crystal & case & method & remark & result \\
\hline
cleavage of the Si–Si bond in the Si cluster model SiHF₂-SiH₃ by aqueous OH⁻ & microsolvated by 3 extra waters, 1 mol/L etchant, associative route & ωB97M-V/SMD//B3LYP-D4 & this method missed its lab check & Gibbs free energy of the reactant complex relative to the separated reactants at 25 °C 32.2 kJ/mol; G(first intermediate, adduct) − G(separated reactants) at 25 °C -60.2 kJ/mol; ΔG‡ of TS2 (Si–Si scission, 25 °C) measured from the separated reactants -13.9 kJ/mol; relative Gibbs energy ΔG of INT2 (bond cleaved, incoming group bound to the central atom, 25 °C, separated reactants as zero) -23.5 kJ/mol; free energy of the third transition state (2 hydrogen transfers) relative to the isolated reactants at 25 °C -18.6 kJ/mol; relative Gibbs energy of the post-reaction complex (25 °C, separated reactants as zero) -180.7 kJ/mol \\
the aqueous oxidation of the Si-Si bond of SiHF2-SiH3 (a cluster model of silicon) by H2O2 & 3 further explicit waters, etchant at 1 mol/L, multistep oxidation & ωB97M-V/SMD//B3LYP-D4 & this method missed its lab check & Gibbs free energy of the reactant complex relative to the separated reactants at 25 °C 25.2 kJ/mol; ΔG_TS1 referenced to the separate reactants (Si–O bond making and H transfer, T = 25 °C) 34.5 kJ/mol; G(adduct intermediate) − G(separated reactants) at 25 °C 31.0 kJ/mol; Gibbs energy at 25 °C of the second activated complex (formation of Si–O, scission of Si–Si and O–O, transfer of hydrogen) taking the separated reactants as zero 61.0 kJ/mol; relative Gibbs energy of the post-reaction complex (25 °C, separated reactants as zero) -517.4 kJ/mol \\
the aqueous cleavage of the Si-N bond of Si(OH)3-N(SiH3)2 (a cluster model of silicon nitride) by H2F3⁻ & 3 further explicit waters, etchant at 1 mol/L, associative path & PBE0-D3(BJ)/SMD//B3LYP-D4 & this method missed its lab check & Gibbs free energy of the reactant complex relative to the separated reactants at 25 °C 6.0 kJ/mol; relative Gibbs energy of TS1 (Si-F formation, 25 °C, separated reactants taken as zero) 56.5 kJ/mol; G(first intermediate, adduct) − G(separated reactants) at 25 °C 42.2 kJ/mol; free energy of the hydrogen-transfer transition state TS2 with respect to the isolated reactants at 25 °C 58.9 kJ/mol; second-intermediate free energy referenced to the free reactants (adduct, 25 °C) 22.7 kJ/mol; ΔG(separated reactants → Si-N cleavage TS3) at 25 °C 25.4 kJ/mol \\
aqueous cleavage of the Si-N bond of Si(OH)3-NHSiH3 (a cluster model of silicon nitride) by acetic acid & microsolvated by 3 extra waters, 1 mol/L etchant, associative route & ωB97M-V/SMD//B3LYP-D4 & this method missed its lab check & Gibbs free energy of the reactant complex relative to the separated reactants at 25 °C 17.1 kJ/mol; relative Gibbs energy of TS1 (Si-O formation, 25 °C, separated reactants taken as zero) 52.6 kJ/mol; G(adduct intermediate) − G(separated reactants) at 25 °C 18.4 kJ/mol; G(TS2) − G(separated reactants) for the Si–N bond-breaking step at 25 °C 33.5 kJ/mol; relative Gibbs energy of the post-reaction complex (25 °C, separated reactants as zero) 2.8 kJ/mol \\
aqueous-phase scission of the silicon–oxygen bond in Si(OH)₃-OSiH₃ (a molecular model for SiO₂) by the OH⁻ ion & microsolvated by 3 extra waters, 1 mol/L etchant, associative route & r²SCAN-D4/SMD//B3LYP-D4 & this method missed its lab check & Gibbs free energy of the reactant complex relative to the separated reactants at 25 °C -23.8 kJ/mol; ΔG_TS1 referenced to the separate reactants (Si–O bond making and H transfer, T = 25 °C) 34.0 kJ/mol; G(adduct intermediate) − G(separated reactants) at 25 °C 6.5 kJ/mol; G(TS2) − G(separated reactants) for the Si–O bond-breaking step at 25 °C 26.5 kJ/mol; relative Gibbs energy of the post-reaction complex (25 °C, separated reactants as zero) -24.8 kJ/mol \\
neutral aqueous hydrolysis of InCl₂(H₂O)–PH₂ (a cluster mimicking InP) at the In–P bond & pure-water hydrolysis, 3 explicit water molecules added & ωB97M-V/SMD//B3LYP-D4 & this method missed its lab check; includes the metal's uptake of water; the metal may hold too few waters & Gibbs free energy of the reactant complex relative to the separated reactants at 25 °C 5.6 kJ/mol; ΔG‡ of the first step (H transfer) measured from the separated reactants at 25 °C 85.8 kJ/mol; Gibbs energy of the reaction intermediate referenced to the infinitely separated reactants (bond still intact, nothing newly coordinated to the metal except water, 25 °C) 29.1 kJ/mol; G(TS2) − G(separated reactants) for the In–P bond-breaking step at 25 °C 37.6 kJ/mol; relative Gibbs energy of the post-reaction complex (25 °C, separated reactants as zero) 32.7 kJ/mol \\
Si–N bond cleavage by F⁻ in the silicon nitride cluster model SiF₃-NHSiH₃ in aqueous solution & no further explicit waters, etchant at 1 mol/L, associative path & r²SCAN-D4/SMD//B3LYP-D4 & this method missed its lab check; with so few waters the separated reactants lie too high, so the etchant seems too reactive & Gibbs free energy of the reactant complex relative to the separated reactants at 25 °C -32.5 kJ/mol; relative Gibbs energy of TS1 (Si-F formation, 25 °C, separated reactants taken as zero) -16.2 kJ/mol; G(adduct intermediate) − G(separated reactants) at 25 °C -121.6 kJ/mol; relative Gibbs energy of the post-reaction complex (25 °C, separated reactants as zero) 90.7 kJ/mol \\
Ge–H bond cleavage by F⁻ in the germanium cluster model GeH(GeH₃)F–H in aqueous solution & microsolvated by 3 extra waters, 1 mol/L etchant, associative route & PBE0-D3(BJ)/SMD//B3LYP-D4 & this method missed its lab check & Gibbs free energy of the reactant complex relative to the separated reactants at 25 °C 36.9 kJ/mol; G(adduct intermediate) − G(separated reactants) at 25 °C 24.4 kJ/mol; free energy of the second transition state (Ge–H bond breaking and hydrogen transfer) with respect to the isolated reactants at 25 °C 154.8 kJ/mol; relative Gibbs energy of the post-reaction complex (25 °C, separated reactants as zero) 9.6 kJ/mol \\
the aqueous cleavage of the Si-N bond of Si(OH)-NH at a corner of the cage Si4(NH)6, whose other corners bear H (a cluster model of silicon nitride) by HF2⁻ & 3 further explicit waters, etchant at 1 mol/L, direct path with no adduct & LC-ωPBE-D3(BJ)/SMD//B3LYP-D4 & this method missed its lab check & Gibbs free energy of the reactant complex relative to the separated reactants at 25 °C 8.0 kJ/mol; Gibbs energy at 25 °C of the activated complex (forming Si···F, breaking Si···N) minus that of the isolated reactants 33.1 kJ/mol; relative Gibbs energy of the post-reaction complex (25 °C, separated reactants as zero) -93.1 kJ/mol \\
wet chemical oxidation of the Si-Si bond of Si(SiH₃)₂(OH)-SiH₃ (Si cluster model) with aqueous H₂O₂ & 2 more waters included explicitly, 1 mol dm⁻³ etchant, oxidation proceeds stepwise & r²SCAN-D4/SMD//B3LYP-D4 & this method missed its lab check & Gibbs free energy of the reactant complex relative to the separated reactants at 25 °C 14.5 kJ/mol; G(adduct intermediate) − G(separated reactants) at 25 °C 74.2 kJ/mol; Gibbs energy at 25 °C of the second activated complex (formation of Si–O, scission of Si–Si and O–O, transfer of hydrogen) taking the separated reactants as zero 66.7 kJ/mol; relative Gibbs energy of the post-reaction complex (25 °C, separated reactants as zero) -496.5 kJ/mol \\
Ga-N bond breaking by acid hydrolysis (H₃O⁺, aqueous) in the GaCl₂(H₂O)-NH₂ cluster model of GaN & microsolvated by 3 additional H2O, c(etchant) = 1 mol/L, bond hydrolysis & ωB97M-V/C-PCM//B3LYP-D4 & this method missed its lab check; includes the metal's uptake of water; the metal may hold too few waters & Gibbs free energy of the reactant complex relative to the separated reactants at 25 °C 12.4 kJ/mol; Gibbs energy of the transition state relative to the separated reactants (Ga-N breaks and H transfer, 25 °C) 54.7 kJ/mol; relative Gibbs energy of the post-reaction complex (25 °C, separated reactants as zero) -0.7 kJ/mol \\
the aqueous cleavage of the Si-O bond of Si(OH)3-OAl(OH)3⁻ (a cluster model of a silicate of Al) by water (helped by H3PO4) & 3 further explicit waters, etchant at 1 mol/L, associative path & PBE0-D3(BJ)/SMD//B3LYP-D4 & this method missed its lab check; includes the metal's uptake of water; the metal may hold too few waters; forms with a further bridge, which can be much lower, were left out & Gibbs free energy of the reactant complex relative to the separated reactants at 25 °C -16.6 kJ/mol; relative Gibbs energy of TS1 (Si-O formation, 25 °C, separated reactants taken as zero) 65.6 kJ/mol; G(first intermediate, adduct) − G(separated reactants) at 25 °C 49.7 kJ/mol; second-intermediate free energy referenced to the free reactants (adduct, 25 °C) 41.2 kJ/mol; ΔG(separated reactants → Si-O cleavage TS3) at 25 °C 48.2 kJ/mol; relative Gibbs energy of the post-reaction complex (25 °C, separated reactants as zero) -9.7 kJ/mol \\
cleavage of the Si–Si bond in the Si cluster model SiH₂(OH)-Si(SiH₃)₃ by HF in water & microsolvated by 3 extra waters, 1 mol/L etchant, associative route & ωB97M-V/C-PCM//B3LYP-D4 & this method missed its lab check & Gibbs free energy of the reactant complex relative to the separated reactants at 25 °C 23.5 kJ/mol; G(TS1) − ΣG(isolated reactants) at 25 °C (Si–F bond formation and 2 H transfers) 65.3 kJ/mol; G(first intermediate, adduct) − G(separated reactants) at 25 °C 59.4 kJ/mol; relative Gibbs energy ΔG of INT2 (bond cleaved, incoming group bound to the central atom, 25 °C, separated reactants as zero) 51.2 kJ/mol; relative Gibbs energy of the post-reaction complex (25 °C, separated reactants as zero) -84.1 kJ/mol \\
aqueous-phase scission of the germanium–silicon bond in GeF₃-SiH₃ (a molecular model for SiGe) by the HF₂⁻ ion & microsolvated by 3 extra waters, 1 mol/L etchant, associative route & ωB97M-V/SMD//B3LYP-D4 & this method missed its lab check & Gibbs free energy of the reactant complex relative to the separated reactants at 25 °C 22.8 kJ/mol; G(first intermediate, adduct) − G(separated reactants) at 25 °C -9.8 kJ/mol; G(TS2) − G(separated reactants) for the Ge–F bond-forming and H-transfer step at 25 °C 2.0 kJ/mol; second-intermediate free energy referenced to the free reactants (adduct, 25 °C) -0.4 kJ/mol; Gibbs energy of the third activated complex (breaking of the Ge-Si bond and transfer of H) minus that of the separated reactants at 25 °C 132.9 kJ/mol; relative Gibbs energy of the post-reaction complex (25 °C, separated reactants as zero) -50.9 kJ/mol \\
the aqueous cleavage of the Si-Cl bond of Si(OSiH3)2(OH)-Cl (a cluster model of SiO2 with leftover Cl) by water (helped by HF) & 3 further explicit waters, etchant at 1 mol/L, associative path & r²SCAN-D4/SMD//B3LYP-D4 & this method missed its lab check & Gibbs free energy of the reactant complex relative to the separated reactants at 25 °C 21.1 kJ/mol; ΔG_TS1 referenced to the separate reactants (Si–O bond making and H transfer, T = 25 °C) 43.4 kJ/mol; G(adduct intermediate) − G(separated reactants) at 25 °C 32.7 kJ/mol; Gibbs energy of the Si–Cl cleavage/H-transfer transition state TS2 at 25 °C relative to the reactants at infinite separation 37.9 kJ/mol; relative Gibbs energy of the post-reaction complex (25 °C, separated reactants as zero) -26.8 kJ/mol \\
the aqueous cleavage of the Si-N bond of Si(NHSiH3)3-NH2 (a cluster model of silicon nitride) by HF with H3O⁺ & 3 further explicit waters, etchant at 1 mol/L, its parts already together, associative path & PBE0-D3(BJ)/SMD//B3LYP-D4 & this method missed its lab check & Gibbs free energy of the reactant complex relative to the separated reactants at 25 °C -34.3 kJ/mol; G(TS1) − ΣG(isolated reactants) at 25 °C (Si–F bond formation and 2 H transfers) -1.1 kJ/mol; G(first intermediate, adduct) − G(separated reactants) at 25 °C -50.6 kJ/mol; free energy of the hydrogen-transfer transition state TS2 with respect to the isolated reactants at 25 °C -50.5 kJ/mol; second-intermediate free energy referenced to the free reactants (adduct, 25 °C) -68.7 kJ/mol; ΔG(separated reactants → Si-N cleavage TS3) at 25 °C -27.4 kJ/mol \\
hydrolysis of the B–F bond in [B(OH)₂F–F]⁻ by H2O in aqueous solution & 3 further explicit waters, in pure water, dissociative path & ωB97M-V/SMD//B3LYP-D4 & this method missed its lab check & Gibbs free energy of the reactant complex relative to the separated reactants at 25 °C 12.2 kJ/mol; Gibbs energy of the first transition state relative to the separated reactants (B-F breaks, 25 °C) 57.2 kJ/mol; relative Gibbs free energy of the intermediate at 25 °C (bond broken and not replaced, separated reactants = 0) 26.8 kJ/mol; Gibbs free energy change ΔG on going from the separated reactants to the second TS (B–O bond formation) at 25 °C 58.0 kJ/mol; relative Gibbs energy of the post-reaction complex (25 °C, separated reactants as zero) 35.4 kJ/mol \\
the aqueous cleavage of the Si-O bond of SiF3-OSiH3 (a cluster model of SiO2) by HF with H3O⁺ & 3 further explicit waters, etchant at 1 mol/L, its parts already together, associative path & ωB97M-V/C-PCM//B3LYP-D4 & this method missed its lab check & Gibbs free energy of the reactant complex relative to the separated reactants at 25 °C 37.3 kJ/mol; ΔG_TS1 referenced to the separate reactants (Si–F bond making and H transfer, T = 25 °C) 52.2 kJ/mol; G(first intermediate, adduct) − G(separated reactants) at 25 °C 43.7 kJ/mol; free energy of the hydrogen-transfer transition state TS2 with respect to the isolated reactants at 25 °C 54.1 kJ/mol; second-intermediate free energy referenced to the free reactants (adduct, 25 °C) 40.2 kJ/mol; ΔG(separated reactants → Si-O cleavage TS3) at 25 °C 49.6 kJ/mol \\
Si–H bond-breaking reaction of the model silicon cluster Si(SiH₃)F₂-H with OH⁻ in water & microsolvated by 3 extra waters, 1 mol/L etchant, associative route & DLPNO-CCSD(T)/CBS//B3LYP-D4 plus ωB97M-V/SMD solvation & this method missed its lab check & Gibbs free energy of the reactant complex relative to the separated reactants at 25 °C 37.0 kJ/mol; G(adduct intermediate) − G(separated reactants) at 25 °C -50.8 kJ/mol; Gibbs free energy of TS2 (Si–H cleavage and 3 H transfers) relative to the separated reactants at 25 °C 29.4 kJ/mol; relative Gibbs energy of the post-reaction complex (25 °C, separated reactants as zero) -142.1 kJ/mol \\
aqueous cleavage of the Si-O bond of Si(OH)3-OSi(OH)3 (a cluster model of SiO2) by water (helped by acetic acid) & microsolvated by 3 extra waters, 1 mol/L etchant, associative route & r²SCAN-D4/SMD//B3LYP-D4 & this method missed its lab check & Gibbs free energy of the reactant complex relative to the separated reactants at 25 °C -5.3 kJ/mol; G(TS1) − ΣG(isolated reactants) at 25 °C (Si–O bond formation and 2 H transfers) 58.2 kJ/mol; G(first intermediate, adduct) − G(separated reactants) at 25 °C 55.5 kJ/mol; ΔG(TS2, 2 H transfers) vs. separated reactants at 25 °C 67.3 kJ/mol; second-intermediate free energy referenced to the free reactants (adduct, 25 °C) 62.6 kJ/mol; relative Gibbs energy of the post-reaction complex (25 °C, separated reactants as zero) 15.2 kJ/mol \\
aqueous-phase scission of the silicon–oxygen bond in Si(OSiH₃)(OH)F-OSiH₃ (a molecular model for SiO₂) by the HF₂⁻ ion & microsolvated by 3 extra waters, 1 mol/L etchant, associative route & PBE0-D3(BJ)/SMD//B3LYP-D4 & this method missed its lab check & Gibbs free energy of the reactant complex relative to the separated reactants at 25 °C 16.2 kJ/mol; G(TS1) − ΣG(isolated reactants) at 25 °C (Si–F bond formation and 2 H transfers) 39.2 kJ/mol; G(adduct intermediate) − G(separated reactants) at 25 °C 16.2 kJ/mol; Gibbs energy of the Si–O cleavage/H-transfer transition state TS2 at 25 °C relative to the reactants at infinite separation 50.1 kJ/mol; relative Gibbs energy of the post-reaction complex (25 °C, separated reactants as zero) 7.5 kJ/mol \\
SiH₂(OH)–OSiH₃ + HF reaction in water (Si–O cleavage, cluster model of hydrogen silsesquioxane) & microsolvated by 3 extra waters, 1 mol/L etchant, associative route & r²SCAN-D4/SMD//B3LYP-D4 & this method missed its lab check & Gibbs free energy of the reactant complex relative to the separated reactants at 25 °C 17.4 kJ/mol; G(TS1) − ΣG(isolated reactants) at 25 °C (Si–F bond formation and 2 H transfers) 37.2 kJ/mol; G(first intermediate, adduct) − G(separated reactants) at 25 °C 35.8 kJ/mol; second-intermediate free energy referenced to the free reactants (adduct, 25 °C) 30.4 kJ/mol; relative Gibbs energy of the post-reaction complex (25 °C, separated reactants as zero) 14.4 kJ/mol \\
Ge-O bond breaking by acid hydrolysis (H₃O⁺, aqueous) in the GeCl₂(OH)-OGeH₃ cluster model of GeO₂ & microsolvated by 3 extra waters, 1 mol/L etchant, associative route & r²SCAN-D4/SMD//B3LYP-D4 & this method missed its lab check & Gibbs free energy of the reactant complex relative to the separated reactants at 25 °C 25.9 kJ/mol; relative Gibbs energy of TS1 (Ge-O formation, 25 °C, separated reactants taken as zero) 50.7 kJ/mol; G(first intermediate, adduct) − G(separated reactants) at 25 °C 47.6 kJ/mol; second-intermediate free energy referenced to the free reactants (adduct, 25 °C) 43.1 kJ/mol; G_rel of the 3rd intermediate (adduct, T = 25 °C, zero at isolated reactants) 39.8 kJ/mol; free energy of the Ge–O bond-breaking transition state TS4 relative to the isolated reactants at 25 °C 55.0 kJ/mol \\
the aqueous cleavage of the Si-Ge bond of SiH(GeH3)(OH)-GeH3 (a cluster model of SiGe) by HF2⁻ & 3 further explicit waters, etchant at 1 mol/L, associative path & ωB97M-V/SMD//B3LYP-D4 & this method missed its lab check & Gibbs free energy of the reactant complex relative to the separated reactants at 25 °C 19.0 kJ/mol; relative Gibbs energy of TS1 (Si-F formation, 25 °C, separated reactants taken as zero) 46.6 kJ/mol; G(first intermediate, adduct) − G(separated reactants) at 25 °C 34.3 kJ/mol; G(TS2) − G(separated reactants) for the Si–Ge bond-breaking step at 25 °C 45.3 kJ/mol; relative Gibbs energy ΔG of INT2 (bond cleaved, incoming group bound to the central atom, 25 °C, separated reactants as zero) 39.9 kJ/mol; free energy of the Si–F bond-forming transition state TS3 relative to the isolated reactants at 25 °C 47.0 kJ/mol \\